First-principles data

Formula & Space group & Case & Method & Remark & Result \\
\hline
TiCu & R-3m & - & r2SCAN & - & DOS near EF (about ±0.2 eV) 1.204 states/eV per atom; average vF 3.381 10⁵ m/s \\
SrPbRu2O6 & I-42m & - & vdW-DF-cx & - & DOS near EF (about ±0.2 eV) 0.611 states/eV per atom; spin polarization near the Fermi level -24.79 %; highest spin magnetic moment among all atomic sites 1.003 μ_B \\
MoReTe4 & P-6m2 & - & r2SCAN & - & DOS near EF (about ±0.2 eV) 0.321 states/eV per atom; spin polarization near the Fermi level 77.48 %; highest spin magnetic moment among all atomic sites 1.003 μ_B \\
TiTaW6 & Pmmm & (001) plane strained biaxially by +1.6% & PBEsol & - & DOS near EF (about ±0.2 eV) 0.511 states/eV per atom; strain-induced change in total energy 11.77 meV/atom; avg. in-plane stress (+ = tension) 7.572 GPa \\
CsKAgAuCl6 & F-43m & - & r2SCAN & - & DOS near EF (about ±0.2 eV) 0.229 states/eV per atom \\
SrPbRhO4 & I4mm & - & PBE & - & DOS near EF (about ±0.2 eV) 0.552 states/eV per atom \\
ZnCuSi & P-62m & - & WC & - & DOS near EF (about ±0.2 eV) 0.395 states/eV per atom \\
AgCu2Sn & R3m & - & PBEsol+D3(BJ) & - & DOS near EF (about ±0.2 eV) 0.226 states/eV per atom \\
ZrNb & P21/m & - & PBE & - & DOS near EF (about ±0.2 eV) 1.502 states/eV per atom; average vF 2.966 10⁵ m/s \\
BaSrNiBiO6 & F-43m & - & r2SCAN & doubtful & DOS near EF (about ±0.2 eV) 0.116 states/eV per atom \\
ZrOHCl & Pmm2 & -0.8% biaxial strain in the (001) plane & SCAN & - & DOS near EF (about ±0.2 eV) 0.512 states/eV per atom; average vF 2.276 10⁵ m/s \\
rocksalt scandium nitride & - & - & PBEsol & - & DOS near EF (about ±0.2 eV) 0.031 states/eV per atom; G_VRH 166.3 GPa; aggregate Young's modulus Y (VRH) 396.4 GPa; C11 429.3 GPa; C12 106.4 GPa; C44 169.7 GPa \\